Calculated properties

amorphous Ge32Sb12Se56 by r²SCAN+rVV10 (remark: a learned potential made the glass) -> dens. 4.795 g/cc, Young's modulus E 22.7 GPa, average coordination number 2.77, average distance between bonded atoms 2.496 Å, ΔEf -0.162 eV atom⁻¹
amorphous Si23Ge5Te72 by r2SCAN meta-GGA (remark: a learned potential made the glass) -> static dielectric constant ε0 15.1